DFT (PBEsol) predicts that Al2Ga2PSb3 (#42) has a hole effective mass mh* harmonically averaged over directions of 0.148 m_e, a polycrystalline shear modulus in the Voigt-Reuss-Hill approximation of 33.63 GPa, a modulus of elasticity (Hill average) of 84.89 GPa, a maximum zone-centre phonon frequency ω_max of the modelled cell of 394.4 1/cm, an isotropic Poisson ratio (VRH) of 0.262 and an empirically estimated Vickers hardness of 5.078 GPa.
r2SCAN+SOC gives Li4K2AsSb (#25) a hole effective mass mh* harmonically averaged over directions of 0.406 m_e.
DFT (PBEsol) gives MgLiKSe2 (#119) a hole effective mass mh* harmonically averaged over directions of 0.903 m_e, a polycrystalline shear modulus in the Voigt-Reuss-Hill approximation of 10.51 GPa, a modulus of elasticity (Hill average) of 27.51 GPa, an elastic stiffness coefficient c11 of 59.31 GPa and an elastic stiffness coefficient c12 of 7.98 GPa.
DFT-LDA gives BiSb3S4Se2 (#8) a hole effective mass mh* harmonically averaged over directions of 0.864 m_e.
optB88-vdW predicts that BaSeSO6 (#146) has a hole effective mass mh* harmonically averaged over directions of 1.950 m_e, an elastic stiffness coefficient c11 of 0.27 GPa, an elastic stiffness coefficient c12 of -2.89 GPa, an elastic stiffness coefficient c13 of -4.51 GPa, an elastic stiffness coefficient c33 of 11.35 GPa and an elastic stiffness coefficient c44 of 6.35 GPa.
r2SCAN meta-GGA predicts that SrBa3Cl8 (#221) has a hole effective mass mh* harmonically averaged over directions of 1.206 m_e, a maximum zone-centre phonon frequency ω_max of the modelled cell of 197.0 1/cm and a formation energy referenced to the Fm-3m phases of SrCl2 and BaCl2 of 5.733 meV atom⁻¹.
rVV10 predicts that Bi4O2S2TeSe (#8) has a hole effective mass mh* harmonically averaged over directions of 0.561 m_e, a polycrystalline shear modulus in the Voigt-Reuss-Hill approximation of 11.57 GPa, a modulus of elasticity (Hill average) of 30.58 GPa and an isotropic Poisson ratio (VRH) of 0.322.
vdW-DF-C09 gives VNbCa3O8 (#8) (remark: doubtful) a hole effective mass mh* harmonically averaged over directions of 2.386 m_e.
SOGGA gives Zn3AgKSO3 (#8) (remark: doubtful) a hole effective mass mh* harmonically averaged over directions of 0.520 m_e.
r2SCAN meta-GGA predicts that BiNaSeTe (#160) (remark: doubtful) has a hole effective mass mh* harmonically averaged over directions of 0.610 m_e.
SCAN+rVV10 gives β-RbSiH3 a hole effective mass mh* harmonically averaged over directions of 1.131 m_e.
mTASK predicts that Ag2BaSiS4 (#23) has a hole effective mass mh* harmonically averaged over directions of 0.471 m_e.
DFT-LDA gives Zn2KRbP2 (#164) a hole effective mass mh* harmonically averaged over directions of 0.198 m_e.
TM predicts that TiK2O3 (#44) has a hole effective mass mh* harmonically averaged over directions of 2.530 m_e.
N12 gives NaGeAs (#160) a hole effective mass mh* harmonically averaged over directions of 0.349 m_e, a polycrystalline shear modulus in the Voigt-Reuss-Hill approximation of 23.79 GPa, a modulus of elasticity (Hill average) of 58.18 GPa, an elastic stiffness coefficient c11 of 90.19 GPa and an elastic stiffness coefficient c12 of 17.43 GPa.
TASK gives ZnRbCsSe (#216) a hole effective mass mh* harmonically averaged over directions of 1.127 m_e.